When Sn3Ge2Si (space group P3m1) (-1.5% biaxial strain in the (0001) plane) is calculated with r2SCAN, the strain component in the direction normal to (0001) is 0.788 %.
When FeZn2Al6 (space group P-62m) (+0.5% biaxial strain in the (0001) plane) is calculated with r2SCAN, the strain component in the direction normal to (0001) is -0.342 %.
When hexagonal TaWMo₂Se₈ (space group No. 187) (+1.5% isotropic strain within the (0001) plane) is calculated with r2SCAN+rVV10, the strain component in the direction normal to (0001) is -0.614 %.
When TiPt2S3Se3 (space group P3m1) (+0.8% biaxial strain in the (0001) plane) is calculated with HSE06+D3, the strain component in the direction normal to (0001) is -1.097 %.
When rhombohedral SnCd₄Se₄Te (space group No. 160) (+0.8% isotropic strain within the (0001) plane) is calculated with r2SCAN, the strain component in the direction normal to (0001) is -0.735 %.
We ran HSE06 on Pb3Si3N8 (space group P-6) (-0.8% biaxial strain in the (0001) plane) and found that its strain component in the direction normal to (0001) is 0.191 %.
We ran r2SCAN on trigonal Nb₄V₂Mo₃ (space group No. 164) (-2% isotropic strain within the (0001) plane) and found that its strain component in the direction normal to (0001) is 3.314 %.
We ran r2SCAN on rhombohedral InGa₆P₃As₄ (space group No. 160) (+2% isotropic strain within the (0001) plane) and found that its strain component in the direction normal to (0001) is -0.842 %.
We ran r2SCAN+rVV10 on GeC (space group P3m1) (-1% biaxial strain in the (0001) plane) and found that its strain component in the direction normal to (0001) is 0.220 %.
We ran r2SCAN on SiSn (space group P63mc) (+3% biaxial strain in the (0001) plane) and found that its strain component in the direction normal to (0001) is -0.926 %.
We ran PBEsol on trigonal Fe₇Co₂ (space group No. 164) (+0.5% isotropic strain within the (0001) plane) and found that its strain component in the direction normal to (0001) is -0.296 %.
When ζ′-Au₅Sn (+1.5% isotropic strain within the (0001) plane) is calculated with r2SCAN, the strain component in the direction normal to (0001) is -1.786 %.
When Nb2V3Fe (space group R-3m) (-1.6% biaxial strain in the (0001) plane) is calculated with r2SCAN, the strain component in the direction normal to (0001) is 1.756 %.
We ran r2SCAN+D3(BJ) on trigonal In₃Ga₅Se₅S₃ (space group No. 156) (-1.5% isotropic strain within the (0001) plane) and found that its strain component in the direction normal to (0001) is 0.930 %.
We ran r2SCAN on rhombohedral Al₇P₂As₃Bi₂ (space group No. 160) (+1.6% isotropic strain within the (0001) plane) and found that its strain component in the direction normal to (0001) is -0.751 %.
When rhombohedral Ag₃Mn₃VS₈ (space group No. 166) (+1.5% isotropic strain within the (0001) plane) is calculated with PBEsol, the strain component in the direction normal to (0001) is -1.629 %.